Simulation summary

At the DFT-r2SCAN level, La3Pt2CuIn3 in P-62m shows a DOS(E_F) (with SOC) of 0.51 per eV per atom.
According to r2SCAN+rVV10, BaAgAuSb2 in I-4m2 has a DOS(E_F) (with SOC) of 0.24 per eV per atom.
According to DFT-r2SCAN, FeNiAu in Imm2 has a DOS(E_F) (with SOC) of 0.52 per eV per atom.
At the r2SCAN+rVV10 level, Y4SbAsSe2 in P2/m shows a DOS(E_F) (with SOC) of 0.36 per eV per atom.
According to DFT-r2SCAN, TmMn6Sn6 in P6/mmm (remark: 4f levels left out) has a DOS(E_F) (with SOC) of 0.52 per eV per atom.
According to DFT-r2SCAN, Mn2Au8Zn in C2/m has a DOS(E_F) (with SOC) of 0.27 per eV per atom.
At the DFT-r2SCAN level, Ti6GeBi2 in P-62m shows a DOS(E_F) (with SOC) of 0.59 per eV per atom.
At the DFT-r2SCAN level, FePtCu2 in I-4m2 shows a DOS(E_F) (with SOC) of 0.48 per eV per atom and an atomisation energy per atom including spin-orbit effects of 4.51 eV atom⁻¹.
At the DFT-r2SCAN level, Sr2NiRh4Sb3 in P-4m2 shows a DOS(E_F) (with SOC) of 0.60 per eV per atom.
At the DFT-r2SCAN level, Ca2Au4Zn3Ge in P-4m2 shows a DOS(E_F) (with SOC) of 0.36 per eV per atom.
According to DFT-r2SCAN, TiFeSn in Pnma has a DOS(E_F) (with SOC) of 0.39 per eV per atom.
At the DFT-r2SCAN level, NbVPt14 in P4/mmm shows a DOS(E_F) (with SOC) of 0.97 per eV per atom and an atomisation energy per atom including spin-orbit effects of 5.52 eV atom⁻¹.
At the DFT-r2SCAN level, TiVPt6 in P4/mmm shows a DOS(E_F) (with SOC) of 0.55 per eV per atom and an atomisation energy per atom including spin-orbit effects of 5.72 eV atom⁻¹.
According to DFT-r2SCAN, Ni2Pt8Ge in C2/m has a DOS(E_F) (with SOC) of 0.76 per eV per atom.
According to r2SCAN+rVV10, In3Sn2GeTe6 in C2/m has a DOS(E_F) (with SOC) of 0.39 per eV per atom.
According to DFT-r2SCAN, FeIr4 in I4/m has a DOS(E_F) (with SOC) of 0.75 per eV per atom and an atomisation energy per atom including spin-orbit effects of 6.11 eV atom⁻¹.
According to DFT-r2SCAN, Th3Ge2 in P4/mbm has a DOS(E_F) (with SOC) of 0.78 per eV per atom.
According to DFT-r2SCAN, Pt12AlSn3 in P4/mmm has a DOS(E_F) (with SOC) of 0.42 per eV per atom.
According to DFT-r2SCAN, U2RuPt3Si4 in P-4m2 has a DOS(E_F) (with SOC) of 0.37 per eV per atom.
According to DFT-r2SCAN, ordered Ba0.75Ca0.25Pt2 in R3m has a DOS(E_F) (with SOC) of 0.56 per eV per atom.
At the DFT-r2SCAN level, La10In3Sb3 in P-62m shows a DOS(E_F) (with SOC) of 0.61 per eV per atom.
According to DFT-r2SCAN, Ta2NiIr in P4/mmm has a DOS(E_F) (with SOC) of 0.72 per eV per atom and an atomisation energy per atom including spin-orbit effects of 6.92 eV atom⁻¹.
According to DFT-r2SCAN, FeNiRhIr in Pmm2 has a DOS(E_F) (with SOC) of 0.70 per eV per atom and an atomisation energy per atom including spin-orbit effects of 5.28 eV atom⁻¹.
At the DFT-r2SCAN level, Sr2Pt4BiSb3 in P-4m2 shows a DOS(E_F) (with SOC) of 0.39 per eV per atom.